PET-OMat-S (machine-learned potential) predicts that ordered Ga0.5Al0.5P (P3m1) has an average volume per atom of 20.9 Å³/atom.